FeCo₂B(121) surface in Pnma by r²SCAN => vacuum work function 4.77 eV
MoCuGe₂₄Si₃₂P₆ in P1 by r²SCAN => shear modulus μ 56 GPa, tensile modulus 138 GPa
TlCuHfS₃ in Cmcm by HSE => atomic volume 21.8 Å³/atom
RhSnTe in Pbca by r²SCAN => shear modulus μ 62 GPa, tensile modulus 156 GPa
Hf₃Al₃C(100) surface in Fd3̄m by r²SCAN => γ_surf 2.09 J/m^2
CuAsO4 in C2/c by GGA-PBEsol => shear modulus μ 20 GPa, tensile modulus 49 GPa
FeSi4P4 in P1, (11-1) surface, no spin by r²SCAN (remark: may be polar) => γ_surf 1.33 J/m^2
Hf₂(CN₂)N₂ in P3̄m1 by r²SCAN => density 8.21 g/cm³, energy relative to the most stable decomposition products -41 meV atom⁻¹, cohesive energy Ec 6.94 eV/atom
LuScRu₂ in Fm3̄m by r²SCAN => atomic volume 17.2 Å³/atom
YCu4Si2 in Cmmm, (010) surface by r²SCAN (remark: on (010)) => Ea(H₂(g) dissociative adsorption, r2SCAN) 0 eV
stannite CuZn₂InS₄ in I4̄2m, iron incorporated on the indium sublattice by the study of a defect (r2SCAN, along one configuration coordinate) => FWHM of the defect emission band at room temperature 0.24 eV, defect electron-phonon coupling strength (Huang-Rhys S) 4.6
Y₅Mg₂₄ in I4̄3m by r²SCAN (remark: the magnetic order is undecided) => largest local moment 0.13 Bohr magnetons, magnetization 0.01 T, magnitude of the spin polarization at the Fermi level 11 %
Ca4Ni2CuC5 in C2/m, (100) surface, no spin by r²SCAN => γ_surf 1.03 J/m^2
Hf₃O₃N₂ in Cmcm, scandium incorporated on the hafnium sublattice by r2SCAN, against HSE06's band edges => defect donor level below the conduction band edge 3.96 eV, deepest defect transition level, from the nearer of the VBM and CBM 0.62 eV, acceptor charge transition level referenced to the VBM 0.62 eV
MgZr₂N₃(203) surface in Pnma by r²SCAN => γ_surf 1.42 J/m^2
Nb5Ge3 in I4/mcm by r2SCAN+rVV10 => theoretical band-gap energy 0.00 eV [measured: band gap 0 eV (a metal, no gap)]
Ta₄VGe₃(112) surface in I4/mcm by r²SCAN => γ_surf 2.10 J/m^2
ilmenite-type NiMnO₃, neutral vacancy on the nickel sublattice by r2SCAN+U => change in total supercell magnetisation on introducing a vacancy 0.00 Bohr magnetons
La4WSi5O18 in P1 by r²SCAN => density 4.58 g/cm³, energy relative to the most stable decomposition products 127 meV atom⁻¹, cohesive energy Ec 6.67 eV/atom
beta-GeSe2 in P21/c by an optimally tuned hybrid (PBE-based) => tuned short-range Hartree–Fock exchange fraction 34.3 %, quadratic spread of the Wannier function used to tune the functional 2.19 Å²
PrRu₂B(101) surface in Pnma by RPBE => adsorption energy of intact N₂ (RPBE) -1.70 eV
BaGa2Se4 in P4/nbm by r2SCAN+rVV10 => density 4.94 g/cm³, cohesive energy Ec 4.00 eV/atom [measured: BaGa2Se4 (SrAl2Se4 type, Cccm): density 4.78 g/cm³ (directly measured density)]
La3Zn4Ga4 in Immm, (112) surface by r²SCAN => γ_surf 1.09 J/m^2
CaLaCrVO₆ in Pc by r²SCAN => atomic volume 11.3 Å³/atom
monoclinic LaPt₂Ge₂(212̄) surface in P2₁/c by r²SCAN => γ_surf 1.16 J/m^2
CsCdInTe3 in Cmcm by r²SCAN => bulk modulus 18 GPa
TiRhAs in Pnma by r²SCAN => heat of formation -0.96 eV/atom
Ba₃MgTaNbO₉(011̄2) surface in P3m1 by r²SCAN => γ_surf 1.00 J/m^2
Ba₈Sr₈Ti₁₅SnO₄₈ in I4mm by r2SCANh => net magnetic moment μ 0.00 Bohr magnetons per atom
Ca₂Nd₂FeNb₃O₁₄ in P2/c, interstitial hydrogen atom by r²SCAN (remark: may include the filling of a band) => binding energy for single-H insertion -0.33 eV
Sc₂Se₅O₁₃ in P1̄ by r2SCAN+rVV10 => net magnetic moment μ 0.00 Bohr magnetons per atom
gallium(III) telluride in Cc by r²SCAN => heat of formation -0.40 eV/atom [measured: Ga2Te3 (F-43m): formation enthalpy -193 kJ/mol (298 K, calorimetry)]